{"compound": "amorphous TiNbOx (Ti:Nb = 81:19)", "method": "r²SCAN+rVV10", "remark": "a learned potential made the glass", "density [g/cc]": 4.095, "modulus of elasticity in tension [GPa]": 119, "average cation coordination number": 5.71, "mean bond length [Å]": 1.956, "formation energy E_f [eV per atom]": -3.19}